DFT results

Task: estimate the r2SCAN result for tetragonal AlCu<sub>4</sub>Ni<sub>4</sub> (I4/mmm, #139).
Answer: mass per unit volume 8.57 g/cm^3, formation energy with respect to competing phases 69 meV atom⁻¹, E<sub>coh</sub> 4.32 eV per atom and DOS(E<sub>F</sub>) 0.54 per eV per atom

Q: What does r2SCAN give for UZr2C3 (P-3m1)?
A: The mass per unit volume is 9.06 g/cm^3, the formation energy with respect to competing phases is 11 meV atom⁻¹, the E<sub>coh</sub> is 7.38 eV per atom and the DOS(E<sub>F</sub>) is 0.30 per eV per atom.

Task: estimate the r²SCAN+rVV10 result for tetragonal In<sub>2</sub>Mg (I4/mmm, #139).
Answer: mass per unit volume 5.98 g/cm^3, formation energy with respect to competing phases 32 meV atom⁻¹, E<sub>coh</sub> 2.44 eV per atom and DOS(E<sub>F</sub>) 0.38 per eV per atom

Task: estimate the r2SCAN result for V5Cu4 (I4/mmm).
Answer: mass per unit volume 7.37 g/cm^3, E<sub>coh</sub> 4.31 eV per atom and DOS(E<sub>F</sub>) 0.631 per eV per atom

Q: What does rev-vdW-DF2 give for monoclinic Bi<sub>9</sub>Pb<sub>8</sub>Te<sub>9</sub> (C2/m, #12)?
A: The mass per unit volume is 8.61 g/cm^3, the formation energy with respect to competing phases is 35 meV atom⁻¹ and the DOS(E<sub>F</sub>) is 0.17 per eV per atom.

Q: What does HSEsol give for monoclinic Sc<sub>16</sub>AuSr<sub>7</sub>Se<sub>32</sub> (C2/m, #12)?
A: The mass per unit volume is 4.60 g/cm^3 and the formation energy with respect to competing phases is 64 meV atom⁻¹.

Q: What does r2SCAN give for monoclinic Al<sub>3</sub>CuLi<sub>2</sub>Ge<sub>6</sub>N<sub>12</sub> (Pc, #7)?
A: The mass per unit volume is 4.88 g/cm^3, the formation energy with respect to competing phases is 21 meV atom⁻¹ and the E<sub>coh</sub> is 4.76 eV per atom.

Task: estimate the LDA result for Pt5PbBi (I4/mmm).
Answer: mass per unit volume 18.93 g/cm^3 and DOS(E<sub>F</sub>) 0.43 per eV per atom

Q: What does r2SCAN give for orthorhombic IrMgGe (Pnma, #62)?
A: The mass per unit volume is 9.81 g/cm^3, the formation energy with respect to competing phases is -45 meV atom⁻¹, the E<sub>coh</sub> is 4.77 eV per atom and the DOS(E<sub>F</sub>) is 0.36 per eV per atom.

Q: What does r2SCAN give for tetragonal AlMgBaLiSiN<sub>4</sub> (I-4, #82)?
A: The mass per unit volume is 4.18 g/cm^3 and the E<sub>coh</sub> is 4.85 eV per atom.

Task: estimate the r2SCAN result for monoclinic CrLi<sub>15</sub>O<sub>8</sub> (Cm, #8).
Answer: mass per unit volume 2.44 g/cm^3, formation energy with respect to competing phases 224 meV atom⁻¹ and E<sub>coh</sub> 3.81 eV per atom

Q: What does r2SCAN give for CrVO4-type VPO<sub>4</sub> (Cmcm, #63)?
A: The mass per unit volume is 3.77 g/cm^3, the formation energy with respect to competing phases is -52 meV atom⁻¹ and the E<sub>coh</sub> is 5.79 eV per atom.

Measurements on SeO2 (downeyite, P42/mbc) find a density of 4.15 g/cm³.
Task: estimate the r²SCAN+rVV10 result for SeO2 (P212121).
Answer: mass per unit volume 4.26 g/cm^3 and E<sub>coh</sub> 3.53 eV per atom

Q: What does r2SCAN give for monoclinic Ti<sub>8</sub>Na<sub>2</sub>Cs<sub>3</sub>O<sub>18</sub> (Cm, #8)?
A: The mass per unit volume is 4.06 g/cm^3, the formation energy with respect to competing phases is 39 meV atom⁻¹, the E<sub>coh</sub> is 5.98 eV per atom and the DOS(E<sub>F</sub>) is 0.20 per eV per atom.

Q: What does r2SCAN give for Ni2CuIn6 (I4/mmm)?
A: The mass per unit volume is 8.07 g/cm^3, the formation energy with respect to competing phases is 2 meV atom⁻¹, the E<sub>coh</sub> is 3.22 eV per atom and the DOS(E<sub>F</sub>) is 0.37 per eV per atom.

Task: estimate the r2SCAN result for hexagonal SnTi<sub>3</sub>N<sub>2</sub> (P6<sub>3</sub>/mmc, #194).
Answer: mass per unit volume 6.37 g/cm^3, formation energy with respect to competing phases 33 meV atom⁻¹, E<sub>coh</sub> 5.88 eV per atom and DOS(E<sub>F</sub>) 0.60 per eV per atom